Computed values

Formula; Symmetry; Functional; Result
shandite-type Sn2Ni3S2; R-3m; r2SCAN; incompressibility 82 GPa
MoPbF5; C2/c; r2SCAN+U shifted to the HSE06 gap; "direct optical absorption onset E_onset at 1 μm⁻¹ 4.40 eV; calculated blueshift of the absorption onset from the bandgap 0.62 eV; direct optical absorption onset E_onset at 10 μm⁻¹ 5.84 eV; optical absorption coefficient for vertical transitions at a wavelength of 589 nm 0.00 per μm; ideal PCE at 0.5 μm absorber thickness (direct transitions only) 0.0 %"
LiNaCsBr3; Cmcm; r2SCAN + spin-orbit coupling; "energy separation of the spin-split valence bands 0.00 meV; linear-in-k valence-band spin-splitting parameter 0.00 eV Å; conduction-band spin splitting Δ_c 0.00 meV; spin-splitting coefficient α for conduction electrons 0.00 eV Å"
SnCo2Ti2; R-3m; r2SCAN; "mean Bader atomic volume of titanium 11.0 Å³; mean Bader atomic volume of cobalt 15.3 Å³; mean Bader atomic volume of tin 20.1 Å³"